Calculated properties

Within transition-state theory on HSE06-D3(BJ)//r²SCAN+rVV10 (no better than guessing on published processes), the initial uptake of Mo(CO)6 with no inhibitor on Si(100)-(2×1), with one NH2 and one H on each dimer, and every NH2 on the same side of the row versus amorphous SiO2 with 4.1 OH per nm² (10 Pa precursor partial pressure) (remark: r2SCAN+rVV10 missed its lab check on sticking probabilities; first steps on ideal surfaces, not a film's selectivity; one patch of a glass that a learned potential made; the slab has a lower form; this approach missed its lab check on selectivity) is found to have a lg[R(nitrided Si)/R(SiO₂)], T = 150 °C of -6.3, a lg[R(nitrided Si)/R(SiO₂)], T = 250 °C of -5.0 and a lg[R(nitrided Si)/R(SiO₂)], T = 350 °C of -4.2.